We ran DFT-r2SCAN on interstitial Ar in InAl7N8 (Cm) (an ordered alloy) and found that its Ar–N nearest-neighbour bond length for charge +2 is 1.93 Å, its Ar–N nearest-neighbour bond length for charge +1 is 2.10 Å and its Ar–Al nearest-neighbour bond length for charge 0 is 2.10 Å.
When one impact of a neutral 5 eV Cl atom on F-passivated 2×1 Si(100) surface with each dimer atom capped by a single F (incident along the normal, on a line that passes 1.31 Å from Si 2.5 Å below the top and 0.63 Å from Si 3.9 Å below the top, slab at 0 K, depths below the host's highest atom, negative above it) is calculated with r2SCAN molecular dynamics (remark: the total energy wasn't well conserved; one trajectory, not a mean), the potential energy change ΔV at 73.8 fs along the trajectory is -0.78 eV, the potential energy change ΔV at 86.4 fs along the trajectory is 1.00 eV, the potential energy change ΔV at 97.7 fs along the trajectory is 2.35 eV, the potential energy change ΔV at 106.5 fs along the trajectory is 2.71 eV, the potential energy change ΔV at 175.5 fs along the trajectory is 2.34 eV and the potential energy change ΔV at 229.5 fs along the trajectory is 1.24 eV.
We ran HSE06 on r2SCAN geometries on an O atom (bonded to 2 In and 1 Ga; 3.13 Å from the defect) at an O vacancy holding one H (charge +1; as H on metal; the missing O was bonded to 2 In and 2 Zn; nearest metals Zn at 1.8 Å, In at 2.1 Å, In at 2.5 Å, Zn at 2.6 Å and In at 3.1 Å) in amorphous In-Ga-Zn-O (In:Ga:Zn = 3:1:2) (remark: such values missed their lab check; a learned potential made the glass) and found that its ¹⁷O C_Q is 5.72 MHz.
When a single S adatom on Ru(0001) is calculated with r2SCAN+rVV10 (remark: not checked against measurements), the E_ads (vs. isolated atom, negative = bound) is -6.033 eV.
When W3Ni2N (P4132) (r2SCAN structure) is calculated with DFT-HSE06, the ρλ at constant λ is 40.2 ×10⁻¹⁶ Ω m².
When the reaction Si-CH3 + NH3 → Si-NH2 + CH4 of one molecule with one Si-CH3 bond in non-crystalline SiC hydrogenated to 42 at.% H (cell formula Si40C44H60) (at one 1.86 Å bond picked for a low product, with the attacked Si bonded to 4 C, and the leaving C to 3 H and 1 Si at angles of 107°, 113° and 114° to the bond) is calculated with r2SCAN+rVV10 (remark: not checked against measurements; the glass is a bond-switching model), the encounter complex energy relative to the infinitely separated molecule and glass is 0.39 eV.
When the gas-phase ion-pair formation e⁻ + Ga(NEt2) → Ga⁻ + NEt2⁺ (rearranged) + e⁻ is calculated with ωB97M-V//ωB97X-D3(BJ) (remark: not checked against measurements; an atom's spin-orbit lowering may be too small), the thermochemical threshold Eth(0 K) is 7.96 eV.
When Zn at the Σ5 (001) twist grain boundary in fcc Rh (1 solute atom per 0.72 nm²) is calculated with DFT-r2SCAN (remark: this method missed its lab check), the lowest segregation energy, referenced to a substitutional site in bulk Rh (negative values favour segregation) is -0.21 eV.
We ran r2SCAN-D4/SMD//B3LYP-D4 on Si-Ge bond oxidation in SiGe (modeled as a SiH(GeH3)2-GeH3 cluster) by peracetic acid (PAA) in aqueous solution (concerted oxidation pathway, an alternative to the lowest one located, 3 additional explicit waters, etchant concentration 1 mol/L) (remark: this method missed its lab check; ωB97M-V's barriers for Ge and SiGe are far above those from measured etch rates) and found that its ΔG‡ at 25 °C (maximum rise in G from the reactants or any prior minimum) is 84.1 kJ/mol.
We ran CCSD(T)//ωB97X-D3(BJ) on the gas-phase reaction e + CI → I⁺ + C + 2e (remark: not checked against measurements) and found that its thermochemical threshold Eth(0 K) is 12.90 eV.
We ran r2SCAN+rVV10 on the reaction Si-O + HF → Si-F + H-O of one molecule with one Si-O bond in OSG (SiCOH) with one methyl group per Si atom (modeled as Si22C22O33H66) (one bond selected for low ETS, r = 1.64 Å, θ(Si–O–Si) = 137°, nearest neighbors of attacked Si: 2 O and 2 C, of leaving O: 2 Si) (remark: barely checked against measurements; the glass is a bond-switching model; probably about 0.2 eV too low, to judge by coupled cluster on molecules; the highest of 2 saddles) and found that its energy of the transition state with respect to the separated reactants (free molecule and glass) is 0.58 eV and its activation barrier ΔE‡ referenced to the molecule's most stable precursor state at the bond is 1.08 eV.
We ran HSE06 on r2SCAN+rVV10 geometries on polar orthorhombic (Pca21) Hf0.5Zr0.5O2 with Sc on 6.25% of the cation sites and compensating vacancies on 1.56% of the O sites ((111) film under +3% biaxial strain, one quasirandom Hf15Zr15Sc2O63 supercell, lowest of the unconstrained polarization-reversal paths found, 32 f.u. reversed) and found that its theoretical band-gap energy (at the transition state) is 5.36 eV.
When N on O's site next to a vacancy of La in hexagonal La2O3 (P-3m1) (charge +1, spin 1/2, on the O site with 4 La at a mean 2.39 Å, about C1 symmetry, nucleus: O with 1 N at 1.36 Å and 3 La at 2.59 to 2.67 Å, 1.36 Å from the atom with the most spin) is calculated with DD-PBE0 on HSE06 geometries, the a_iso(¹⁷O) is -17.0 MHz, the ¹⁷O anisotropic HFCC A_aniso (A∥ = A_iso + 2A_aniso) is -29.1 MHz, the eQV_zz/h at the ¹⁷O nucleus is -11.5 MHz and the spin-up minus spin-down electron count in the atom's Voronoi cell is 0.164 electrons.
We ran DFT-HSE06 on polar orthorhombic (Pca21) Hf0.5Zr0.5O2 with N on 9.38% of the anion sites and compensating vacancies on 4.69% of the O sites (fully relaxed, single Hf16Zr16O55N6 SQS) (remark: not checked against measurements; the polar phase is strongly distorted; a more distorted form of the stress-free polar phase is lower) and found that its theoretical band-gap energy (counting any defect levels) is 4.49 eV.
When Si(NCO)4 adsorbed on bare Mo(110) (1.12 nm² cell) is calculated with rev-vdW-DF2//r2SCAN+rVV10 (remark: this method missed its lab check on desorption), the ΔE_ads for the molecularly adsorbed state (negative = stable) is -4.67 eV.
When the Cu interstitial neighboring substitutional B on the Si site in α-quartz SiO2 (charge +1, spin 1/2, about C1 symmetry, nucleus: Si with 4 O at 1.60 to 1.66 Å, 3.4 Å from the atom with the most spin) is calculated with DD-PBE0 on HSE06 geometries (remark: the isotropic part lacks core polarization), the isotropic HFCC of ²⁹Si is -3.82 MHz and the anisotropic ²⁹Si hyperfine constant b (A∥ = a + 2b) is -0.72 MHz.
We ran DFT-r2SCAN on Hf on Y's site in rhombohedral YOF (R-3m) (remark: the spin is unsure) and found that its unpaired electron count at charge +1 is 0.0, its unpaired electron count at charge 0 is 1 and its unpaired electron count at charge -1 is 0.0.
We ran DD-r2SCAN on the H interstitial neighboring substitutional N on the O site in m-HfO2 (4-fold Hf-coordinated O site, mean distance 2.20 Å, total magnetic moment 1 μB for q = -1 and 0 μB for q = -2, metastable configuration for q = -1) (remark: one charge is never the lowest (negative U); the pair isn't bound at some charges) and found that its (−1/−2) double acceptor level above the valence band is 3.33 eV and its (−1/−2) double acceptor level below the conduction band is 3.25 eV.
When gaseous OsI3 (name: osmium triiodide) is calculated with r2SCAN-D4//ωB97X-D3(BJ) (remark: not checked against measurements; probably a little low, as the bonds to iodine come out too short), the electron affinity at the fixed neutral geometry is 2.52 eV and the anion VDE is 3.33 eV.
When tetragonal P42/nmc ZrO2 with Cd substituting 3.12% of the cation sites and charge-compensating vacancies on 1.56% of the O sites (fully relaxed, single Zr31CdO63 SQS) is calculated with r2SCAN+rVV10, the crystal volume per cation-sublattice site is 33.62 Å³.
We ran B2GP-PLYP-D3(BJ)//ωB97X-D3(BJ) on FeI2(CO)2⁻ formation from gaseous FeI2(CO)3 by electron-induced dipolar dissociation with loss of CO⁺ (remark: not checked against measurements; a ground state's spin is unsure; spin-contaminated) and found that its thermochemical threshold Eth(0 K) is 11.63 eV.
When the model's 4 Hf atoms bonded to five O and one Ti in the monoclinic HfO2(001) in a stack of TiN(111)/m-HfO2(001)/TiN(111) stack is calculated with PBEsol on r2SCAN geometries (remark: atoms' shifts narrowly missed their lab check; one small model of the interface; the shift's zero is unsure by a few tenths of an eV; the frozen core made Hf's shifts 21% too large in test molecules), the avg. initial-state Hf 4f CLS w.r.t. the average BE 3–5.5 Å from the metal in m-HfO2(001) is -0.53 eV, the lowest initial-state ΔEB(Hf 4f) w.r.t. the mean EB of sites 3–5.5 Å from the metal in monoclinic HfO2(001) is -1.06 eV and the maximum initial-state contribution to the Hf 4f chemical shift with respect to the average over monoclinic HfO2(001) sites 3 to 5.5 Å from the metal is -0.27 eV.
When an H atom (neighbours In at 1.72 Å (which has 4 O); nearest O at 2.59 and 2.73 Å) at an O vacancy holding two H (charge 0; as two H on metals; the missing O was bonded to 2 In and 1 Zn; nearest metals In at 2.0 Å, Zn at 2.1 Å, In at 2.1 Å, Zn at 3.6 Å and Zn at 3.6 Å) in low-density a-InGaZnO4 (ρ = 5.53 g/cm³) is calculated with LAK on r2SCAN geometries (remark: such values missed their lab check, which had only other elements; a learned potential made the glass), the quadrupolar coupling C_Q(²H) is 0.065 MHz and the asymmetry ηQ of the quadrupole coupling tensor is 0.03.
When 3C-SiC:Bi (F-43m, [Bi] = 1.8×10²¹ cm⁻³, 3.7% of C sites) (non-SOC calculation, ordered array of neutral impurities, host at its undoped r2SCAN lattice constants) is calculated with LAK on r2SCAN geometries (remark: the same calculation in HSE06 missed its lab check), the theoretical electron-induced band gap change in the pristine host (jellium model, equal carrier density) is -0.060 eV, the electron optical mass in the jellium-doped pure host at equal carrier density is 0.385 m_e and the bare plasma energy of the jellium-doped host at the same electron density is 2.53 eV.
When Co adlayer on the Si-terminated CoSi2(111) surface (1.12 nm² of surface per periodic cell) is calculated with optB88-vdW//rev-vdW-DF2 (remark: not checked against measurements; lies above a mixture of thinner and denser layers in rev-vdW-DF2), the average formation energy per adsorbate at a coverage of 10.8 nm⁻², relative to bulk Co is 0.26 eV.
We ran DFT-HSE06 on wurtzite-structure Al0.75Sc0.25N containing 4.17 at.% magnesium and 4.17 at.% silicon relative to total cations (fully relaxed, single Al32Sc12Si2Mg2N48 SQS) and found that its low-frequency dielectric constant for E ⊥ c, clamped cell is 8.97 and its ε∥(0) for E ∥ c at fixed strain is 12.05.
We ran DLPNO-CCSD(T)/CBS//B3LYP-D4 plus ωB97M-V/SMD solvation on the aqueous cleavage of the Si-O bond of SiF3-OSi(OH)3 (a cluster model of SiO2) by HF (3 further explicit waters, etchant at 1 mol/L, associative path) (remark: this method missed its lab check) and found that its reactant-complex free energy at 25 °C, referenced to the free reactants is 24.7 kJ/mol, its Gibbs energy of activation for TS1 measured from the separated reactants (Si-F formation and H transfer, 25 °C) is 33.9 kJ/mol, its Gibbs free energy of the first intermediate (adduct) relative to the separated reactants at 25 °C is 2.5 kJ/mol, its Gibbs free energy of TS2 (Si–O bond formation with H transfer) relative to the separated reactants at 25 °C is 35.8 kJ/mol, its Gibbs energy ΔG of the 2nd intermediate (addition complex) relative to the infinitely separated reactants at 25 °C is 29.9 kJ/mol and its free energy of adduct intermediate IM3 with respect to the isolated reactants at 25 °C is 4.7 kJ/mol.
We ran r2SCAN-D4//ωB97X-D3(BJ) on gaseous CH2SiMe3 (name: trimethylsilylmethyl radical) (remark: not checked against measurements) and found that its IE_v is 8.67 eV, its IP_ad (cation rearranges during geometry optimization) is 6.56 eV, its electron affinity at the fixed neutral geometry is 0.37 eV and its anion VDE is 0.96 eV.
When a freestanding (001)-oriented ZrO2 thin film 12 cation layers thick, cut from the ferroelectric orthorhombic Pca2_1 phase (uncapped clean surfaces, c-axis polar, sides named for the polarization inherited from the bulk on cutting) is calculated with LDA on r2SCAN+rVV10 geometries (remark: not checked against measurements; the film left that phase as it relaxed, and what it became depends on the search), the surface excess energy per unit area relative to the parent crystal, averaged over both sides is 1.643 J/m^2, the energy above the bulk monoclinic (P21/c) polymorph is 268.2 meV per cation and the vacuum level on the side the polarization points toward minus that on the opposite side is -0.01 eV.
When SiCl4/Ir(111) is calculated with detailed balance with unit sticking on r2SCAN+rVV10//rev-vdW-DF2 (remark: the same calculation in rev-vdW-DF2 missed its lab check on binding energies), the log10 k_des(200 °C) in s⁻¹ is 9.3, the log10 k_des(300 °C) in s⁻¹ is 10.3 and the log10 k_des(400 °C) in s⁻¹ is 11.0.
We ran r2SCAN+rVV10 on the reaction Si-Si + H2O → Si-OH + H-Si of one molecule with one Si-Si bond in amorphous SiOₓ with x = 1.75 (modelled as Si40O70) (at one 2.29 Å bond picked for a low transition state and as typical, with the attacked Si bonded to 3 O and 1 Si, and the leaving Si to 3 O and 1 Si at angles of 100°, 109° and 120° to the bond, with the molecule beside it, before it reacts) (remark: the glass is a bond-switching model) and found that its Bader charge on Si at the site of attack is 2.70 e, its q_Bader(leaving Si) is 2.23 e, its Bader charge on the O atom of the molecule is -1.29 e and its net atomic charge of the transferred H from Bader analysis is 0.65 e.
When the NH3-promoted aqueous-phase hydrolysis of the Ge-Si linkage in the GeH2(SiH3)-SiH3 cluster representing SiGe (adduct-free direct pathway, 1 M etchant, 3 added explicit waters) is calculated with ωB97M-V/SMD//B3LYP-D4 (remark: this method missed its lab check; ωB97M-V's barriers for Ge and SiGe are far above those from measured etch rates), the gas-phase electronic energy component of the Gibbs free energy of activation at 25 °C is 124.4 kJ/mol, the continuum solvation contribution to the Gibbs energy of activation at 25 °C is -12.2 kJ/mol, the vibrational zero-point term in the activation Gibbs energy at T = 25 °C is -8.4 kJ/mol, the ΔH_therm contribution to ΔG‡(25 °C) is -0.4 kJ/mol and the entropy correction (-TΔS) to the Gibbs activation energy at 25 °C is 51.0 kJ/mol.